DFT results

Task: estimate the LAK on r2SCAN geometries result for an O atom (of a hydroxyl; neighbours Zn at 2.03 Å (which has 4 O), Zn at 2.08 Å (4 O), Zn at 2.10 Å (4 O); H at 0.966 Å; 0.97 Å from the defect) at interstitial H (charge +1; as a hydroxyl; nearest metals Zn at 2.7 Å, Zn at 2.7 Å, Zn at 2.7 Å, Zn at 3.5 Å and In at 3.8 Å) in low-density a-InGaZnO4 (ρ = 5.24 g/cm³) (remark: such values missed their lab check; a learned potential made the glass).
Answer: quadrupole coupling C_Q of ¹⁷O -6.44 MHz and field-gradient asymmetry η 0.17

Task: estimate the HSE06 on r2SCAN geometries result for an O atom (bonded to 2 In and 2 Zn at 1.97 to 2.19 Å) in amorphous mixed oxide of indium, gallium and zinc in the atomic proportions 1:1:4 (no defects, quench #2) (remark: such values missed their lab check; a learned potential made the glass).
Answer: quadrupole coupling C_Q of ¹⁷O 1.95 MHz

Task: estimate the LAK on r2SCAN geometries result for an O atom (bonded to 4 In at 2.10 to 2.41 Å) in amorphous In-Ga-Zn oxide (In:Ga:Zn = 2:1:1) (defect-free, quenched sample 5) (remark: such values missed their lab check; a learned potential made the glass).
Answer: quadrupole coupling C_Q of ¹⁷O 1.61 MHz

Task: estimate the LAK on r2SCAN geometries result for an O atom (bonded to 2 In, 1 Ga and 1 Zn at 2.03 to 2.21 Å) in amorphous mixed oxide of indium, gallium and zinc in the atomic proportions 1:4:1 (no defects, quench #2) (remark: such values missed their lab check; a learned potential made the glass).
Answer: quadrupole coupling C_Q of ¹⁷O -3.38 MHz

Q: What does r²SCAN give for an O atom (bonded to 3 In and 1 Zn at 2.04 to 2.23 Å) in amorphous mixed oxide of indium, gallium and zinc in the atomic proportions 2:1:2 (no defects, quench #2) (remark: such values missed their lab check; a learned potential made the glass)?
A: The quadrupole coupling C_Q of ¹⁷O is 2.90 MHz and the field-gradient asymmetry η is 0.20.

Task: estimate the r²SCAN result for an O atom (bonded to 4 In; 2.73 Å from the defect) at an O vacancy holding two H (charge +2; as one H on metal and a hydroxyl; the missing O was bonded to 2 In and 2 Zn; nearest metals Zn at 2.0 Å, In at 2.1 Å, In at 2.6 Å, Zn at 3.0 Å and Zn at 3.0 Å) in amorphous In-Zn oxide (In:Zn = 1:2) (remark: such values missed their lab check; a learned potential made the glass).
Answer: quadrupole coupling C_Q of ¹⁷O 4.37 MHz and field-gradient asymmetry η 0.28

Task: estimate the r2SCAN with semicore states result for an O atom (bonded to 2 In, 1 Ga and 1 Zn at 1.86 to 2.24 Å) in amorphous In-Ga-Zn oxide (In:Ga:Zn = 1:2:1) (defect-free, quenched sample 2) (remark: such values missed their lab check; a learned potential made the glass; the sign means little, as η is near 1).
Answer: quadrupole coupling C_Q of ¹⁷O -2.50 MHz

Task: estimate the r²SCAN result for an O atom (bonded to 1 In, 1 Ga and 1 Zn at 1.89 to 2.10 Å) in amorphous In-Ga-Zn oxide (In:Ga:Zn = 4:2:3) (defect-free, quenched sample 5) (remark: such values missed their lab check; a learned potential made the glass).
Answer: quadrupole coupling C_Q of ¹⁷O 4.98 MHz and field-gradient asymmetry η 0.83

Q: What does r²SCAN give for an O atom (bonded to 4 In at 2.17 to 2.36 Å) in amorphous form of In2O3 (no defects, quench #4) (remark: such values missed their lab check; a learned potential made the glass)?
A: The quadrupole coupling C_Q of ¹⁷O is 2.64 MHz and the field-gradient asymmetry η is 0.28.

Q: What does LAK on r2SCAN geometries give for an O atom (bonded to 1 In and 2 Ga; 2.81 Å from the defect) at interstitial H (charge -1; as H on metal; nearest metals In at 1.9 Å, In at 2.0 Å, Ga at 2.6 Å, Ga at 3.1 Å and In at 3.1 Å) in amorphous mixed oxide of indium, gallium and zinc in the atomic proportions 2:2:1 (remark: such values missed their lab check; a learned potential made the glass; usually not the lowest form at this charge; the sign means little, as η is near 1)?
A: The quadrupole coupling C_Q of ¹⁷O is -4.40 MHz.